Within DFT (LDA), the (10-10) face of NiAs-type chromium monotelluride (film 14.0 angstroms in thickness) is found to have a work function φ of 4.68 eV.
diamond-cubic Ge (Fd-3m) was studied in DFT-r2SCAN, where its computed energy band gap equals 0.34 eV.
Within DFT-PBE, Mo3C2P (R32) is found to have a cell parameter a of 5.283 angstrom and a c of 8.849 angstrom.
Within PBE+D3, nitrogen at the oxygen position (NO) (site 2 of 5) in GeSiO₄ (C2) (doped with 6.25% nitrogen) is found to have a M_tot per cell of 1 μ_B and a largest atomic spin magnetic moment of 0.686 μ_B.
The (11-20) face of aluminium oxide (Al₂O₃) (R-3) (film 4.8 angstroms in thickness) was studied in PBE0@PBE, where its computed energy band gap equals 6.02 eV. Experiment gives bulk Al2O3 (phase not stated) a band gap of 8.8 eV (approximate).
Within DFT-PBEsol, the neutral hydrogen interstitial (Hᵢ) in B4 magnesia (36-atom supercell, Mg-rich conditions) is found to have a formation energy of 2.54 eV.
Within DFT-PBEsol, the (010) face of tantalum(V) oxide (Ta₂O₅) (Pmmn) (film 13.0 angstroms in thickness) is found to have an ionization potential (IP) of 5.64 eV.
N substituting for O (site 3 of 3) in Pb2ZrGeO6 (I4mm) (8.33% N) was studied in DFT-PBE, where its computed widest gap in the density of states around E_F equals 1.527 eV and its computed energy gap between occupied and unoccupied states equals 0.000 eV.